wurtzite AlN (space group P63mc), Sc on Al's site next to Ti on Al's site, charge -1, spin 1, about Cs symmetry, nucleus: Al with 4 N at 1.85 to 1.92 Å, 3.27 Å from the atom with the most spin, mean of 2 alike by PBEsol on HSE06 geometries (remark: the isotropic part lacks core polarization) → ²⁷Al isotropic hyperfine coupling constant 3.05 MHz, axial part b of the aluminum-27 hyperfine interaction (A∥ = A_iso + 2b) 0.28 MHz
corundum (Al2O3), tantalum interstitial defect, charge +2, spin 1/2, about Ci symmetry, nucleus: Al with 6 O at 1.82 to 2.02 Å, 3.71 Å from the atom with the most spin, mean of 4 alike by DD-PBE0 on HSE06 geometries (remark: this charge is never the stable one; the isotropic part lacks core polarization) → ²⁷Al isotropic hyperfine coupling constant 8.80 MHz, axial part b of the aluminum-27 hyperfine interaction (A∥ = A_iso + 2b) 0.77 MHz